First-principles data

Cu2Al3 in P-3m1, +1.6% biaxial strain in the (0001) plane by PBE → wavenumber of the lowest-lying optical phonon at the Brillouin zone centre (negative if imaginary) 102.1 1/cm